Computed values

Hf2MoPd (P4/mmm), (110) surface, 4.7 Å film by vdW-DF-cx → electronic density of states near the Fermi level (within about 0.2 eV) 1.136 states/eV per atom